DFT results

Nb$_{3}$Co (Fm$\bar{3}$m) by HSE06 => K$_{0}$ 195 GPa
TiVAs (P4/nmm) by PBEsol => K$_{0}$ 132 GPa
MoRh$_{2}$Al (P4/mmm) by PET-OMAD-S (machine-learned potential) => K$_{0}$ 231 GPa
SrMn$_{2}$F$_{6}$ (P$\bar{3}$1m) by HSE06 => K$_{0}$ 64 GPa
Ta$_{2}$Ni$_{3}$Ir (R$\bar{3}$m) by HSE06 => K$_{0}$ 263 GPa
Cs$_{2}$AuAs (Cmcm) by PBEsol => K$_{0}$ 18 GPa
ZnScAlSe$_{3}$Te (P1) by PET-OMAD-S (machine-learned potential) => K$_{0}$ 32 GPa
Hf$_{2}$Zr$_{2}$CN$_{3}$ (Pmm2) by PBEsol => K$_{0}$ 268 GPa
Sn$_{2}$GeSi (R3m) by LDA => K$_{0}$ 60 GPa
Cd$_{2}$HgSe$_{2}$Te (P3m1) by Stillinger-Weber (force field) => K$_{0}$ 48 GPa
In3Al2P5 (I-4m2) by GFN1-xTB (tight binding) => K$_{0}$ 70 GPa
CsGeSb (P3m1) by MACE-MPA-0 (machine-learned potential) => K$_{0}$ 32 GPa
hafnium(IV) silicate (P6$_{3}$mc) by PBEsol => K$_{0}$ 113 GPa
Ta$_{2}$IrAl$_{3}$ (P6$_{3}$/mmc) by HSE06 => K$_{0}$ 203 GPa
Cd$_{4}$SSe$_{2}$Te (P$\bar{4}$m2) by r2SCAN => K$_{0}$ 51 GPa
MoRu$_{2}$Al (P4/mmm) by PET-OMAD-S (machine-learned potential) => K$_{0}$ 251 GPa